{"formula": "C10H22MgO2", "sg": "C2/c", "xc": "r²SCAN+rVV10", "electron mass parallel to the c-axis [m_e]": 1.2, "electron effective mass along b [m_e]": 6.4, "electron effective mass m* parallel to the reciprocal axis a* [m_e]": 8.1}
{"formula": "monoclinic C4H14Li2O12P4", "sg": "C2/c, No. 15", "xc": "r²SCAN+rVV10", "electron effective mass at 5° from the c axis [m_e]": 0.55, "effective mass of electrons at an angle of 5° to the normal of the (100) plane [m_e]": 0.86, "electron effective mass along b [m_e]": 0.90}
{"formula": "monoclinic U2AcTl3Te6", "sg": "C2/m, No. 12", "xc": "r²SCAN+rVV10", "electron m* (∥ a) [m_e]": 0.29, "electron effective mass along b [m_e]": 0.40, "effective mass of electrons along the ab-plane normal [m_e]": 22}
{"formula": "Ba4Bi2O", "sg": "I4/mmm", "xc": "r²SCAN+rVV10", "effective mass of conduction electrons within the a–b plane [m_e]": 0.17, "electron mass parallel to the c-axis [m_e]": 0.85}
{"formula": "monoclinic Tl2Te3", "sg": "C2/c, No. 15", "xc": "r²SCAN+rVV10", "electron effective mass along a direction 17° from [101] [m_e]": 0.12, "electron effective mass along b [m_e]": 0.26, "electron effective mass along a direction 12° from [10−1] [m_e]": 0.78}
{"formula": "jalpaite (CuAg3S2)", "xc": "DFT-r2SCAN", "effective mass of conduction electrons within the a–b plane [m_e]": 0.37, "electron mass parallel to the c-axis [m_e]": 0.33}
{"formula": "monoclinic OsRb2Br4Cl2", "sg": "C2/m, No. 12", "xc": "r²SCAN+rVV10", "electron effective mass along b [m_e]": 9.1, "electron effective mass along a direction 14° from [10−1] [m_e]": 11, "electron effective mass along a direction 23° from [101] [m_e]": 24}
{"formula": "trigonal PdYKCl6", "sg": "P312, No. 149", "xc": "r²SCAN+rVV10", "effective mass of conduction electrons within the a–b plane [m_e]": 12}
{"formula": "monoclinic Pd2P2O7", "sg": "C2/c, No. 15", "xc": "DFT-r2SCAN", "effective mass of electrons at an angle of 36° to the normal of the (100) plane [m_e]": 0.94, "electron effective mass along b [m_e]": 1.8, "electron effective mass at 36° from the c axis [m_e]": 2.5}
{"formula": "tetragonal TlRb2SbO4", "sg": "I-4, No. 82", "xc": "DFT-r2SCAN", "effective mass of conduction electrons within the a–b plane [m_e]": 6.7, "electron mass parallel to the c-axis [m_e]": 0.97}
{"formula": "monoclinic ordered InSb0.5P0.5", "sg": "Cm, No. 8", "xc": "r²SCAN+rVV10", "electron effective mass along b [m_e]": 0.031, "electron effective mass along a direction 25° from [101] [m_e]": 0.047, "electron effective mass along a direction 10° from [10−1] [m_e]": 0.048}
{"formula": "orthorhombic SnSr2S5", "sg": "P2_12_12, No. 18", "xc": "DFT-r2SCAN", "electron m* (∥ a) [m_e]": 0.32, "electron mass parallel to the c-axis [m_e]": 0.39, "electron effective mass along b [m_e]": 0.60}
{"formula": "TlMn(SO4)2", "sg": "P-1", "xc": "r²SCAN+U", "me* at 3° from a [m_e]": 5.8}
{"formula": "rhombohedral NbBiRa2O6", "sg": "R-3, No. 148", "xc": "DFT-r2SCAN", "effective mass of conduction electrons within the a–b plane [m_e]": 1.1, "electron mass parallel to the c-axis [m_e]": 1.2}
{"formula": "trigonal HfHg3Se2F6", "sg": "P-3m1, No. 164", "xc": "DFT-r2SCAN", "effective mass of conduction electrons within the a–b plane [m_e]": 0.69, "electron mass parallel to the c-axis [m_e]": 0.68}
{"formula": "K2TlMnBr6", "sg": "P-1", "xc": "r²SCAN+U+rVV10", "electron effective mass along b [m_e]": 0.95, "electron m* (∥ a) [m_e]": 1.4}
{"formula": "tetragonal Mn2GeTe2F2", "sg": "P-4m2, No. 115", "xc": "DFT-r2SCAN", "effective mass of conduction electrons within the a–b plane [m_e]": 0.83, "electron mass parallel to the c-axis [m_e]": 2.7}
{"formula": "K2LiCoCl6", "sg": "P-3m1", "xc": "r²SCAN+U+rVV10", "effective mass of conduction electrons within the a–b plane [m_e]": 1.6, "electron mass parallel to the c-axis [m_e]": 22}
{"formula": "monoclinic NpY2Cs3Te6", "sg": "C2/m, No. 12", "xc": "r²SCAN+rVV10", "electron effective mass along b [m_e]": 0.44, "electron m* (∥ a) [m_e]": 0.45, "effective mass of electrons along the ab-plane normal [m_e]": 0.63}
{"formula": "monoclinic C6H14Cl2N8Sn", "sg": "P2_1/c, No. 14", "xc": "r²SCAN+rVV10", "electron effective mass along a direction 3° from [101] [m_e]": 11, "electron effective mass along b [m_e]": 12, "electron effective mass along a direction 17° from [10−1] [m_e]": 19}
{"formula": "monoclinic C12H14N2O", "sg": "P2_1, No. 4", "xc": "r²SCAN+rVV10", "electron effective mass along b [m_e]": 2.1, "electron m* (∥ a) [m_e]": 4.1}
{"formula": "monoclinic RbAmC2O6", "sg": "C2/c, No. 15", "xc": "DFT-r2SCAN", "electron effective mass along b [m_e]": 12, "me* at 2° from a [m_e]": 13}
{"formula": "trigonal IrFeBr6", "sg": "P-31c, No. 163", "xc": "r²SCAN+U+rVV10", "effective mass of conduction electrons within the a–b plane [m_e]": 19}
{"formula": "hexagonal ZnKSeF", "sg": "P6_3mc, No. 186", "xc": "DFT-r2SCAN", "effective mass of conduction electrons within the a–b plane [m_e]": 0.17, "electron mass parallel to the c-axis [m_e]": 0.74}
{"formula": "orthorhombic Al4Bi2O9", "sg": "Pbam, No. 55", "xc": "DFT-r2SCAN", "electron mass parallel to the c-axis [m_e]": 0.46, "electron m* (∥ a) [m_e]": 0.51, "electron effective mass along b [m_e]": 1.2}
{"formula": "tetragonal Mg2SrBaF8", "sg": "I-4, No. 82", "xc": "DFT-r2SCAN", "effective mass of conduction electrons within the a–b plane [m_e]": 0.53, "electron mass parallel to the c-axis [m_e]": 0.55}
{"formula": "triclinic C12H18MnO14S2", "sg": "P-1, No. 2", "xc": "r²SCAN+U+rVV10", "conduction-band effective mass at 16° to the b direction [m_e]": 1.9, "effective mass of electrons at an angle of 16° to the normal of the (100) plane [m_e]": 3.1, "electron m* at 2° relative to the a–b plane normal [m_e]": 36}
{"formula": "Ba3Ac2UAs6", "sg": "C2/m", "xc": "r²SCAN+rVV10", "me* at 8° from a [m_e]": 26, "electron effective mass along b [m_e]": 26, "electron m* at 8° relative to the a–b plane normal [m_e]": 35}
{"formula": "monoclinic MnPbRbCl5", "sg": "C2/c, No. 15", "xc": "r²SCAN+U+rVV10", "electron effective mass along a direction 6° from [101] [m_e]": 2.1, "electron effective mass along b [m_e]": 2.4, "electron effective mass along [10−1] [m_e]": 2.6}
{"formula": "monoclinic ordered In0.5Al0.5Se", "sg": "Cm, No. 8", "xc": "r²SCAN+rVV10", "effective mass of electrons at an angle of 3° to the normal of the (100) plane [m_e]": 0.40, "electron effective mass along b [m_e]": 0.49, "electron effective mass at 3° from the c axis [m_e]": 1.3}
{"formula": "monoclinic USbS4", "sg": "P2/m, No. 10", "xc": "r²SCAN+rVV10", "electron effective mass at 3° from the c axis [m_e]": 4.2, "electron effective mass along b [m_e]": 13}
{"formula": "orthorhombic VCaTlF6", "sg": "Imma, No. 74", "xc": "r²SCAN+U", "electron mass parallel to the c-axis [m_e]": 33, "electron m* (∥ a) [m_e]": 40}